Calculated properties

## amorphous InGaZnO4 of low density (4.75 g/cm³), O atom (bonded to 1 In and 2 Zn at 1.84 to 2.07 Å), defect-free, quenched sample 3
HSE06 on r2SCAN geometries results
remark: such values missed their lab check; a learned potential made the glass
nuclear quadrupole coupling constant C_Q of ¹⁷O: 4.87 MHz

## a-InGaZnO (In:Ga:Zn = 2:1:1), O atom (bonded to 2 In and 2 Ga; 3.49 Å from the defect) at interstitial H (charge +1; as a hydroxyl; nearest metals In at 2.7 Å, In at 2.7 Å, In at 2.8 Å, In at 3.2 Å and Ga at 3.4 Å)
HSE06 on r2SCAN geometries results
remark: such values missed their lab check; a learned potential made the glass
nuclear quadrupole coupling constant C_Q of ¹⁷O: 3.40 MHz

## amorphous ternary oxide containing indium and zinc in a mole ratio of 1 to 1, O atom (bonded to 3 In; 2.83 Å from the defect) at interstitial H (charge -1; as a hydroxyl; nearest metals Zn at 2.4 Å, Zn at 2.5 Å, In at 2.5 Å, In at 2.6 Å and In at 2.7 Å)
r2SCAN results
remark: such values missed their lab check; a learned potential made the glass; it may ionize in a larger cell; metals trap two of the electrons, and in HSE06 such forms are almost never as stable as charge +1; includes a lasting rearrangement of the glass
nuclear quadrupole coupling constant C_Q of ¹⁷O: 4.59 MHz
asymmetry parameter η of the electric field gradient tensor: 0.35

## a-InGaZnO (In:Ga:Zn = 4:1:1), O atom (bonded to 2 In and 2 Ga; 3.40 Å from the defect) at interstitial H (charge +1; as a hydroxyl; nearest metals In at 2.7 Å, Ga at 2.7 Å, In at 2.7 Å, In at 2.8 Å and In at 2.9 Å)
LAK on r2SCAN geometries results
remark: such values missed their lab check; a learned potential made the glass
nuclear quadrupole coupling constant C_Q of ¹⁷O: 2.65 MHz

## amorphous In-Ga-Zn oxide (In:Ga:Zn = 5:1:6), O atom (bonded to 2 In and 1 Zn at 1.99 to 2.16 Å), defect-free, quenched sample 2
HSE06 on r2SCAN geometries results
remark: such values missed their lab check; a learned potential made the glass
nuclear quadrupole coupling constant C_Q of ¹⁷O: 4.82 MHz

## a-InGaZnO (In:Ga:Zn = 4:2:3), O atom (bonded to 3 In and 1 Ga; 3.94 Å from the defect) at interstitial H (charge -1; as a hydroxyl; nearest metals Ga at 2.4 Å, Zn at 2.6 Å, Zn at 2.8 Å, In at 2.9 Å and Ga at 3.0 Å)
r2SCAN results
remark: such values missed their lab check; a learned potential made the glass; metals trap two of the electrons, and in HSE06 such forms are almost never as stable as charge +1
nuclear quadrupole coupling constant C_Q of ¹⁷O: 1.84 MHz
asymmetry parameter η of the electric field gradient tensor: 0.29

## a-InGaZnO (In:Ga:Zn = 3:1:2), O atom (bonded to 3 In and 1 Zn; 3.78 Å from the defect) at an O vacancy (charge 0; the missing O was bonded to 2 In, 1 Ga and 1 Zn; nearest metals In at 1.5 Å, In at 1.7 Å, Ga at 2.3 Å, Zn at 2.9 Å and Ga at 3.4 Å)
r2SCAN results
remark: such values missed their lab check; a learned potential made the glass; includes a lasting rearrangement of the glass
nuclear quadrupole coupling constant C_Q of ¹⁷O: -1.85 MHz
asymmetry parameter η of the electric field gradient tensor: 0.80

## In$_2$O$_3$ in the amorphous state, O atom (bonded to 4 In; 3.54 Å from the defect) at interstitial H (charge -1; as a hydroxyl; nearest metals In at 2.7 Å, In at 2.8 Å, In at 2.9 Å, In at 3.0 Å and In at 3.1 Å)
r2SCAN results
remark: such values missed their lab check; a learned potential made the glass; it may ionize in a larger cell; metals trap two of the electrons, and in HSE06 such forms are almost never as stable as charge +1
nuclear quadrupole coupling constant C_Q of ¹⁷O: 2.73 MHz
asymmetry parameter η of the electric field gradient tensor: 0.60

## amorphous In-Ga-Zn oxide (In:Ga:Zn = 2:2:1), O atom (bonded to 1 In and 2 Ga at 1.87 to 2.14 Å), defect-free, quenched sample 7
HSE06 on r2SCAN geometries results
remark: such values missed their lab check; a learned potential made the glass
nuclear quadrupole coupling constant C_Q of ¹⁷O: 5.28 MHz

## amorphous ternary oxide containing indium and gallium in a mole ratio of 1 to 1, O atom (bonded to 2 In and 1 Ga; 3.12 Å from the defect) at an O vacancy (charge 0; the missing O was bonded to 3 In and 1 Ga; nearest metals Ga at 1.7 Å, In at 2.0 Å, In at 2.5 Å, In at 2.7 Å and In at 3.2 Å)
r2SCAN results
remark: such values missed their lab check; a learned potential made the glass; it may ionize in a larger cell
nuclear quadrupole coupling constant C_Q of ¹⁷O: 5.71 MHz
asymmetry parameter η of the electric field gradient tensor: 0.66

## a-InGaZnO (In:Ga:Zn = 1:3:2), O atom (bonded to 2 Ga and 1 Zn; 3.03 Å from the defect) at interstitial H (charge -1; as a hydroxyl; nearest metals Ga at 2.4 Å, Zn at 2.5 Å, Zn at 2.5 Å, Zn at 2.7 Å and Ga at 2.7 Å)
HSE06 on r2SCAN geometries results
remark: such values missed their lab check; a learned potential made the glass; metals trap two of the electrons, and in HSE06 such forms are almost never as stable as charge +1; includes a lasting rearrangement of the glass
nuclear quadrupole coupling constant C_Q of ¹⁷O: 5.15 MHz

## a-InGaZnO (In:Ga:Zn = 1:1:2), O atom (neighbours Ga at 1.89 Å (which has 4 O), Zn at 1.97 Å (4 O), Zn at 2.01 Å (4 O), Zn at 2.04 Å (4 O); 2.21 Å from the defect) at an O vacancy (charge +2; the missing O was bonded to 2 Ga and 1 Zn; nearest metals Ga at 1.7 Å, Zn at 1.9 Å, Ga at 1.9 Å, Zn at 3.3 Å and In at 3.3 Å)
r2SCAN results
remark: such values missed their lab check; a learned potential made the glass; the structure isn't a minimum in HSE06; includes a lasting rearrangement of the glass
nuclear quadrupole coupling constant C_Q of ¹⁷O: 2.49 MHz
asymmetry parameter η of the electric field gradient tensor: 0.53

## a-InGaZnO (In:Ga:Zn = 1:3:6), O atom (bonded to 1 In, 1 Ga and 1 Zn; 3.81 Å from the defect) at interstitial H (charge -1; as H on metal; nearest metals Ga at 1.6 Å, In at 2.4 Å, Zn at 2.9 Å, Ga at 2.9 Å and Ga at 3.0 Å)
r2SCAN results
remark: such values missed their lab check; a learned potential made the glass; usually not the lowest form at this charge
nuclear quadrupole coupling constant C_Q of ¹⁷O: 4.53 MHz
asymmetry parameter η of the electric field gradient tensor: 0.77

## amorphous ternary oxide containing indium and gallium in a mole ratio of 2 to 1, O atom (bonded to 2 In and 1 Ga; 2.74 Å from the defect) at an O vacancy (charge +2; the missing O was bonded to 1 In and 2 Ga; nearest metals Ga at 2.3 Å, Ga at 2.4 Å, In at 2.4 Å, Ga at 3.1 Å and Ga at 3.1 Å)
HSE06 on r2SCAN geometries results
remark: such values missed their lab check; a learned potential made the glass; the structure isn't a minimum in HSE06; includes a lasting rearrangement of the glass
nuclear quadrupole coupling constant C_Q of ¹⁷O: 6.04 MHz

## a-InGaZnO (In:Ga:Zn = 2:1:2), O atom (bonded to 3 In and 1 Zn at 1.96 to 2.25 Å), defect-free, quenched sample 4
r2SCAN with semicore states results
remark: such values missed their lab check; a learned potential made the glass
nuclear quadrupole coupling constant C_Q of ¹⁷O: -1.73 MHz

## a-InGaZnO (In:Ga:Zn = 3:1:1), O atom (bonded to 2 In and 1 Ga; 3.73 Å from the defect) at an O vacancy holding one H (charge -1; as H on metal; the missing O was bonded to 3 In and 1 Ga; nearest metals Ga at 1.4 Å, In at 2.0 Å, In at 2.5 Å, In at 3.6 Å and Ga at 3.9 Å)
r2SCAN results
remark: such values missed their lab check; a learned potential made the glass; metals trap two of the electrons, and in HSE06 such forms are almost never as stable as charge +1
nuclear quadrupole coupling constant C_Q of ¹⁷O: 5.34 MHz
asymmetry parameter η of the electric field gradient tensor: 0.37

## a-InGaZnO (In:Ga:Zn = 1:4:1), O atom (bonded to 3 Ga; 3.89 Å from the defect) at interstitial H (charge -1; as a hydroxyl; nearest metals Ga at 2.4 Å, Ga at 2.5 Å, Ga at 2.9 Å, In at 3.1 Å and Ga at 3.3 Å)
HSE06 on r2SCAN geometries results
remark: such values missed their lab check; a learned potential made the glass; metals trap two of the electrons, and in HSE06 such forms are almost never as stable as charge +1
nuclear quadrupole coupling constant C_Q of ¹⁷O: 6.04 MHz

## amorphous ternary oxide containing indium and gallium in a mole ratio of 1 to 2, O atom (bonded to 2 In and 1 Ga; 2.69 Å from the defect) at an O vacancy holding one H (charge +1; as H on metal; the missing O was bonded to 2 In and 1 Ga; nearest metals Ga at 1.9 Å, In at 2.2 Å, In at 2.4 Å, Ga at 3.0 Å and Ga at 3.4 Å)
HSE06 on r2SCAN geometries results
remark: such values missed their lab check; a learned potential made the glass
nuclear quadrupole coupling constant C_Q of ¹⁷O: 6.65 MHz

## amorphous In-Ga oxide (In:Ga = 3:1), O atom (bonded to 3 In and 1 Ga; 3.53 Å from the defect) at an O vacancy (charge 0; the missing O was bonded to 3 In and 1 Ga; nearest metals Ga at 1.6 Å, In at 1.9 Å, In at 2.4 Å, In at 2.5 Å and In at 3.7 Å)
HSE06 on r2SCAN geometries results
remark: such values missed their lab check; a learned potential made the glass
nuclear quadrupole coupling constant C_Q of ¹⁷O: 2.03 MHz

## amorphous ternary oxide containing indium and zinc in a mole ratio of 1 to 3, O atom (bonded to 1 In and 3 Zn; 3.71 Å from the defect) at interstitial H (charge -1; as a hydroxyl; nearest metals Zn at 2.3 Å, Zn at 2.5 Å, Zn at 2.6 Å, In at 2.7 Å and Zn at 3.0 Å)
r2SCAN results
remark: such values missed their lab check; a learned potential made the glass; it may ionize in a larger cell; metals trap two of the electrons, and in HSE06 such forms are almost never as stable as charge +1
nuclear quadrupole coupling constant C_Q of ¹⁷O: -1.79 MHz
asymmetry parameter η of the electric field gradient tensor: 0.32

## amorphous ternary oxide containing indium and zinc in a mole ratio of 1 to 2, O atom (bonded to 2 In and 2 Zn; 3.05 Å from the defect) at an O vacancy holding two H (charge +2; as one H on metal and a hydroxyl; the missing O was bonded to 2 In and 2 Zn; nearest metals Zn at 1.9 Å, In at 2.0 Å, In at 2.3 Å, Zn at 3.0 Å and Zn at 3.5 Å)
HSE06 on r2SCAN geometries results
remark: such values missed their lab check; a learned potential made the glass
nuclear quadrupole coupling constant C_Q of ¹⁷O: 2.31 MHz

## a-InGaZnO (In:Ga:Zn = 1:2:1), O atom (bonded to 3 In and 1 Ga at 1.85 to 2.53 Å), defect-free, quenched sample 2
r2SCAN results
remark: such values missed their lab check; a learned potential made the glass; the sign means little, as η is near 1
nuclear quadrupole coupling constant C_Q of ¹⁷O: 3.85 MHz
asymmetry parameter η of the electric field gradient tensor: 0.90